DFT results

At the r²SCAN on HSE06 geometries level, the Ti–Be complex ($\mathrm{Ti_{Al}}$–$\mathrm{Be_{Al}}$) in AlN (charge -1, spin 1/2, about Cs symmetry, nucleus: Ti with 5 N at 1.91 to 2.74 Å, part of the defect and with the most spin) (remark: transition-metal guests' couplings missed their lab check; the orbital term is left out, and may be large; in a test radical the isotropic part was over 25% off the all-electron value) shows an axial ⁴⁷Ti hyperfine coupling b (A∥ = a + 2b) of 14.5 MHz.